Computed values

[AM05] Ag6 Ca1 Sr2(10-10) slab (P6/mmm), film thickness 14.1 Å (remark: doubtful: it includes the strain energy of another functional's geometry): specific surface energy = 0.85 J/m2
[SevenNet-0 (machine-learned potential)] Ga1 N1 O2 Zn2(100) slab (Cmc2_1), film thickness 14.4 Å: specific surface energy = 0.67 J/m2
[HISS] Ag1 B1 Pt2(11-20) slab (R3m), film thickness 9.1 Å (remark: doubtful: it includes the strain energy of another functional's geometry): specific surface energy = 1.44 J/m2
[DFT-PBEsol] As1 O1 Y1(100) slab (Imm2), film thickness 5.9 Å (remark: doubtful: the cell's symmetry or starting geometry may have kept it from a lower structure): specific surface energy = 1.08 J/m2